Computed values

With HSE, we obtain for the hafnium–oxygen complex (Hf_{Zr}–Oᵢ) in monoclinic zirconia (charge -1, spin 1/2, about C1 symmetry, nucleus: Zr with 8 O at 2.07 to 2.33 Å, 2.11 Å from the atom with the most spin) (remark: this charge is never the stable one; the isotropic part lacks core polarization) an anisotropic component (A∥ − A_iso)/2 of the ⁹¹Zr hyperfine tensor of 0.37 MHz.
With PBEsol on HSE06 geometries, we obtain for W on Hf's site next to a vacancy of O in HfZrO4 [Pc] (polar orthorhombic phase, Hf and Zr in alternate (001) planes, charge +3, spin 1/2, on the O site with 2 Hf and 2 Zr at a mean 2.19 Å, about C1 symmetry, nucleus: Zr with 7 O at 2.03 to 2.32 Å, 3.4 Å from the atom with the most spin) (remark: hardly checked against measurements for such a metal; the isotropic part lacks core polarization) an anisotropic component (A∥ − A_iso)/2 of the ⁹¹Zr hyperfine tensor of -1.61 MHz.